Calculated properties

At the PBEsol level, trigonal Cd3SSe5Zn3 (P3m1) shows a theoretical band gap of 0.56 eV. According to PBEsol, triclinic CuMnO2 (P-1) (+1% [100] uniaxial strain) has an electron effective mass of 0.91 m_e. Experiment gives unstrained CoGa5U (P4/mmm) a band gap of 0 eV (a metal, no gap). According to WC, tetragonal CoGa5U (P4/mmm) (+1% [001] uniaxial strain) has a theoretical band gap of 0.00 eV. At the PBEsol level, tetragonal MgPb2SeTe2 (I4/mmm) shows a volume of 30.0 Å³/atom.